DFT results

compound & space group & case & theory & remark & result & expt. \\
\hline
ordered Mg$_{0.5}$Cd$_{0.5}$O & R$\bar{3}$m, No. 166 & Mg-site Al ($\mathrm{Al_{Mg}}$), at the allowed chemical potentials that minimize its formation energy & r2SCAN with HSE06 band edges & - & E$_{form}$ at the VBM (q = +1) -2.04 eV; E$_{form}$ at the VBM (q = 0) 0.87 eV & - \\
C40 VSi$_2$(10$\bar{1}$0) slab & - & V-terminated, with 2 Si beneath & DFT (r2SCAN) & - & workfunction 3.66 eV & VSi2 (P6222): work function 3.2 eV (298 K) \\
Y6MoO12 & R-3 & (11-20) surface, ending in Y over O, from the bulk band edges & hybrid DFT (HSE06) & - & valence band maximum below the vacuum level 4.92 eV & - \\
Ni$_9$O$_{10}$(1$\bar{1}$1) slab & P$\bar{1}$, No. 2 & O-terminated, with Ni, O, Ni, O and Ni beneath & r2SCAN+U & - & surface energy 1.35 J m⁻² & - \\
Sr$_2$Sb(103) slab & I4/mmm, No. 139 & Sr-terminated, with Sb beneath & r2SCAN+rVV10 & - & workfunction 1.95 eV & - \\
SrZn$_2$As$_2$ & P$\bar{3}$m1, No. 164 & Sr-site Tb ($\mathrm{Tb_{Sr}}$), at the allowed chemical potentials that minimize its formation energy & r2SCAN with HSE06 band edges & - & ΔH$_f$ (E$_F$ = E$_{VBM}$ + E$_g$/2) 0.51 eV & - \\
ordered MgTe$_{0.25}$Se$_{0.5}$S$_{0.25}$ & P$\bar{4}$m2, No. 115 & neutral Se vacancy ($\mathrm{V_{Se}}$), in the selenium-rich limit & r2SCAN+rVV10 & - & formation energy E$_f$ 4.54 eV & - \\
SrBiS$_2$F(100) slab & P4/nmm, No. 129 & SrBiS$_2$F-terminated, with SrBiS$_2$F beneath & r2SCAN+rVV10 & - & out-of-plane displacement of outer strontium atoms (positive away from the slab centre) -0.22 angstrom; out-of-plane displacement of outer bismuth atoms (positive away from the slab centre) -0.15 angstrom; out-of-plane displacement of outer fluorine atoms (positive away from the slab centre) 0.14 angstrom & - \\
MgBeO$_2$ & Pna2$_1$, No. 33 & Be-site Al ($\mathrm{Al_{Be}}$), at the allowed chemical potentials that minimize its formation energy & r2SCAN with HSE06 band edges & further charges may be stable & ΔH$_f$ (E$_F$ = E$_{VBM}$ + E$_g$/2) -1.13 eV & - \\
Cu2ZnSnS4 & I-42m & N on S's site & DD-RSH-CAM & - & trap level E$_t$ − E$_v$ (−/0) 1.31 eV; trap depth E$_c$ − E$_t$ (−/0) 0.25 eV & - \\
CaZn$_2$As$_2$ & P$\bar{3}$m1, No. 164 & antisite Zn on the Ca sublattice ($\mathrm{Zn_{Ca}}$) & r2SCAN with HSE06 band edges & - & zero-phonon energy for hole capture at a centre of charge -1 0.88 eV; reorganization energy for hole capture by the q = -1 defect 0.34 eV; mean phonon energy E$_{ph}$ for capture of a hole by the -1 charge state 8 meV; lower bound on the electron–phonon coupling strength (Huang–Rhys S) for hole capture at defect charge -1 41.7; classical barrier for nonradiative hole capture in charge state -1 0.22 eV; vertical emission energy for radiative hole capture by the -1 state 0.54 eV & - \\
Ca$_4$GeN$_4$ & P2$_1$/c, No. 14 & N-site C ($\mathrm{C_{N}}$), reduced coordinates (0.4, 0.52, 0.61), position 4e & r2SCAN with HSE06 band edges & further charges may be stable & zero-phonon energy for hole capture at a centre of charge -1 1.64 eV; reorganization energy for hole capture by the q = -1 defect 0.48 eV; vertical emission energy for radiative hole capture by the -1 state 1.16 eV; PL FWHM (300 K, hole capture, initial charge -1) 0.44 eV & - \\
cotunnite HfO2 & Pnma & interstitial Li, in the growth that favours it most & r2SCAN with HSE06 band edges & - & ΔH$_f$ (E$_F$ = E$_{VBM}$ + E$_g$/2) 1.83 eV & - \\
ZnGa$_2$GeN$_4$ & I$\bar{4}$2m, No. 121 & Ga-site Si ($\mathrm{Si_{Ga}}$), μ$_i$ fixed by the host's decomposition phases & r2SCAN with HSE06 band edges & - & ΔH$_f$ (E$_F$ = E$_{VBM}$ + E$_g$/2) 0.06 eV & - \\
LaIr$_2$Ge$_2$(001) slab & P4/nmm, No. 129 & La-terminated, with Ir beneath & DFT (r2SCAN) & - & workfunction 1.89 eV & - \\
Pd$_{13}$Te$_3$ & Fd$\bar{3}$m, No. 227 & - & DFT (r2SCAN) & - & formation energy -0.22 eV per atom & - \\